According to PBE+D3(BJ), WSTe in No. 186 has a length of lattice vector a of 3.314 Å, a c lattice constant of 12.81 Å, a crystallographic density D<sub>x</sub> of 9.363 g/cm3, an average distance from each atom to its closest neighbor of 2.520 Å and an average interlayer spacing of 6.405 Å.
According to DFT (PBE), the (100) face of NbSiAs in No. 129 (13.9 Å thick film) (remark: doubtful: it includes the strain energy of another functional's geometry) has a surface formation energy of 1.83 J/m2.
According to PET-OMat-S (machine-learned potential), Cd<sub>3</sub>Ir<sub>3</sub>Th<sub>2</sub>La in No. 38 has a heat of formation of -0.60 eV/atom.
At the r2SCAN meta-GGA level, a neutral fluorine interstitial defect in InSc<sub>4</sub>YN<sub>6</sub> in No. 5 (36-atom simulation cell, with respect to the elemental phases) shows an E<sub>f</sub> of 0.70 eV.
According to DFT (PBE), Ni<sub>4</sub>Co<sub>2</sub>PtIrSi<sub>8</sub> in No. 8 has an electronic density of states near the Fermi level (within about 0.4 eV) of 0.305 states/eV per atom.
In experiments on bulk Ag2O (Pn-3m), the band gap is 1.2 eV. According to HSE06 hybrid DFT, the (111) face of cubic Ag<sub>2</sub>O (8.1 Å thick film) has a computed energy gap of 1.59 eV.
At the PBEsol+D3 level, the (001) face of NaAsF<sub>6</sub> in No. 225 (12.1 Å thick film) shows an IP of 9.50 eV.
At the DFT (PBEsol) level, the (100) surface of In2GaP3 in I-4m2 (4.0 Å film) shows an average distance from each atom to its closest neighbor of 2.397 Å, a slab thickness between the outermost nuclei of 2.656 Å and a smallest interatomic separation of 2.288 Å.
At the HSE06 hybrid DFT level, the (11-20) surface of AgGaNBr in R3m (10.0 Å film) shows a computed lowest direct band-gap energy E<sub>dir</sub> of 1.580 eV.
According to HSE06 hybrid DFT, the (010) face of TaLi<sub>2</sub>SbN<sub>4</sub> in No. 12 (4.6 Å thick film) (remark: doubtful: the step to a band edge, which was taken from another method's bands, may not hold here) has a computed energy gap of 0.00 eV.
At the r2SCAN meta-GGA level, the (100) surface of HfGeO4 in Cmmm (9.7 Å film) shows an IP of 8.04 eV.
According to DFT (PBEsol), In<sub>2</sub>PBi in No. 160 has an electronic density of states near the Fermi level (within about 0.2 eV) of 0.155 states/eV per atom and a Fermi-surface average of v<sub>F</sub> of 3.881 10⁵ m/s.
At the LAK level, the (11-20) face of ordered Cd<sub>0.5</sub>Zn<sub>0.5</sub>Se<sub>0.5</sub>Te<sub>0.5</sub> in No. 156 (6.4 Å thick film) (remark: doubtful: it includes the strain energy of another functional's geometry) shows a surface formation energy of 0.19 J/m2.
At the DFT (PBE) level, In<sub>2</sub>CTe in No. 160 (remark: doubtful) shows a G<sub>VRH</sub> of 19.73 GPa, a polycrystalline Young's modulus (Hill) of 51.63 GPa, an elastic stiffness coefficient c<sub>11</sub> of 96.12 GPa, an elastic stiffness coefficient c<sub>12</sub> of 33.24 GPa, an elastic stiffness coefficient c<sub>13</sub> of 18.95 GPa and an elastic stiffness coefficient c<sub>33</sub> of 75.74 GPa.
According to r2SCAN meta-GGA, ordered In<sub>0.5</sub>Al<sub>0.5</sub>GaO<sub>3</sub> in No. 146 has a Debye characteristic temperature from elastic data of 607.3 K.
At the DFT-LDA level, the (100) face of ordered Ta<sub>0.5</sub>Nb<sub>0.5</sub>P in No. 44 (5.0 Å thick film) (remark: doubtful: it includes the strain energy of another functional's geometry) shows a surface formation energy of 3.13 J/m2.
Experiment gives Pt (fcc, Fm-3m) a vacancy formation energy of 1.35 eV. According to GFN1-xTB (tight binding), a neutral single vacancy in Pt (27-atom simulation cell, with respect to the elemental phases) has an E<sub>f</sub> of -0.29 eV.
At the DFT (PBEsol) level, Mn<sub>2</sub>ScS<sub>3</sub> in No. 71 shows a crystallographic density D<sub>x</sub> of 4.217 g/cm3, an average distance from each atom to its closest neighbor of 2.531 Å, a length of lattice vector a of 3.626 Å, a unit-cell parameter b of 5.087 Å, a c lattice constant of 10.72 Å and a mean Sc–neighbor distance (6 nearest neighbors) of 2.565 Å.
At the DFT-LDA level, α-AlTi<sub>3</sub>C<sub>2</sub> shows an electronic density of states near the Fermi level (within about 0.4 eV) of 0.330 states/eV per atom.
According to DFT (PBEsol), a neutral silicon vacancy defect in B20 NiSi (supercell of 32 atoms) has an electronic density of states near the Fermi level (within about 0.4 eV) of 0.336 states/eV per atom.
At the r2SCAN meta-GGA level, a neutral Se vacancy in a sheet of HfSSe (36-atom cell) shows a work function Φ of 4.75 eV.
According to MACE-MPA-0 (machine-learned potential), ordered Zr<sub>0.25</sub>Hf<sub>0.75</sub>O<sub>2</sub> in No. 21 has a G<sub>VRH</sub> of 42.57 GPa, a polycrystalline Young's modulus (Hill) of 117.4 GPa, a highest Γ-point phonon frequency of the simulation cell of 702.2 cm⁻¹, a polycrystalline Poisson's ratio ν (Hill average) of 0.379, an isotropic aggregate V<sub>P</sub> of 5.502 km/s and a v<sub>t</sub> (polycrystal) of 2.426 km/s.
At the DFT-LDA level, a neutral indium vacancy defect in ordered In<sub>0.25</sub>Ga<sub>0.25</sub>Al<sub>0.5</sub>N in No. 111 (supercell of 32 atoms) (remark: doubtful) shows a computed highest occupied to lowest unoccupied eigenvalue gap of 0.491 eV.
At the r2SCAN meta-GGA level, Al<sub>4</sub>GaScIn<sub>2</sub>O<sub>12</sub> in No. 1 shows a volume per atom of 11.0 Å3/atom.